Simulation summary

With SevenNet-l3i5+D3(BJ) (machine-learned potential), we obtain for Ge2 O6 Ti1 [C2] an incompressibility of 22 GPa.
With rev-vdW-DF2, we obtain for MoSeTe [P-6m2] an incompressibility of 45 GPa.